C16H16CdN6O8 (P-1) was studied in r2SCAN+rVV10, where its formation enthalpy equals -0.2 eV atom⁻¹.

Within DFT-r2SCAN, AgCu3F6 (C2/m) is found to have a formation enthalpy of -1.6 eV atom⁻¹.

Within DFT-r2SCAN, Ag2Au8Cr (P-1) is found to have a formation enthalpy of -0.1 eV atom⁻¹.

Within r2SCAN+rVV10, (C6H4S4)(C6O2I4) (P-1) is found to have a formation enthalpy of 0.1 eV atom⁻¹.

Cs3IO5 (Cmcm) was studied in DFT-r2SCAN, where its formation enthalpy equals -1.2 eV atom⁻¹.

RbGaHfSe3 (P21/m) was studied in r2SCAN+rVV10, where its formation enthalpy equals -1.2 eV atom⁻¹.

TaNiAl (Amm2) was studied in DFT-r2SCAN, where its formation enthalpy equals -0.5 eV atom⁻¹.

Ge5Ir4 (P-4c2) was studied in DFT-r2SCAN, where its formation enthalpy equals -0.4 eV atom⁻¹.

Within DFT-r2SCAN, CaPt4Sr2Zn3 (P-4m2) is found to have a formation enthalpy of -0.8 eV atom⁻¹.

Within DFT-r2SCAN, FeMo2Ta3 (P4/mmm) is found to have a formation enthalpy of -0.1 eV atom⁻¹.

Within r2SCAN+rVV10, Rb2CeScSe4 (P2/m) is found to have a formation enthalpy of -1.9 eV atom⁻¹.

Within DFT-r2SCAN, Al4MnRh5 (P4/mmm) is found to have a formation enthalpy of -1.0 eV atom⁻¹.

Within r2SCAN+rVV10, I4ScTl (C2/m) is found to have a formation enthalpy of -1.2 eV atom⁻¹.

Within r2SCAN+U, AcCr2O8Y (F222) is found to have a formation enthalpy of -2.7 eV atom⁻¹.

Within r2SCAN+U, MnO4Zr (P2/c) is found to have a formation enthalpy of -2.8 eV atom⁻¹.

Y3Cu4Si4 (Immm) was studied in DFT-r2SCAN, where its formation enthalpy equals -0.7 eV atom⁻¹.

Within r2SCAN+U+rVV10, Cl7Tl4V (C2/m) is found to have a formation enthalpy of -1.3 eV atom⁻¹.

Within r2SCAN+rVV10, Ag2Br9CeK3 (P-3m1) is found to have a formation enthalpy of -1.5 eV atom⁻¹.

Within r2SCAN+U, EuCu3Mn4O12 (Im-3) is found to have a formation enthalpy of -1.8 eV atom⁻¹.

Within DFT-r2SCAN, Y3Au2Al (P4/mmm) is found to have a formation enthalpy of -0.8 eV atom⁻¹.

BaNH (Cmcm) was studied in DFT-r2SCAN, where its formation enthalpy equals -0.7 eV atom⁻¹. In the lab, BaNH (Fm-3m) shows a formation enthalpy of -53.8 kcal/mol (298 K).

Within r2SCAN+rVV10, C3H6ClN3O4 (Cmc21) is found to have a formation enthalpy of -0.2 eV atom⁻¹.

TaNi2Pt (I-4m2) was studied in DFT-r2SCAN, where its formation enthalpy equals -0.5 eV atom⁻¹.

Within r2SCAN+rVV10, Cs2SiB4S9 (C2) is found to have a formation enthalpy of -0.9 eV atom⁻¹.